| Crystal | Symmetry | System | Functional | Remark | V/N [Å³/atom] |
|---|---|---|---|---|---|
| Ta3NbC4 | Fmm2 | - | DFT (r2SCAN) | - | 12 |
| La2NiCu | Amm2 | - | DFT (r2SCAN) | - | 24 |
| Fe5PdPt6 | Immm | - | EAM (force field) | - | 13 |
| Co2PtCu8 | C2/m | - | DFT (r2SCAN) | - | 12 |
| Cs2SiS3 | C2/m | - | hybrid DFT (HSE06) | - | 34 |
| Sb4S2TeSeCl4 | Cm | - | rev-vdW-DF2 | doubtful: it relaxed to a cell whose proportions differ from the given one's by over 8% | 28 |
| BeAu2F4 | I-42m | - | DFT (r2SCAN) | - | 14 |
| C4H20Cl6Ir2O6 | P-1 | +3% uniaxial strain along [100] | HSE06+D3 | - | 11 |